DFT results

According to r²SCAN, intermetallic Fe2Pt5Ga (Pbam) has an electrons per atom (filled shells, Ga 4p) of 2.5 and a band centre from the Fermi level (filled shells, Ga 4p) of -4.95 eV.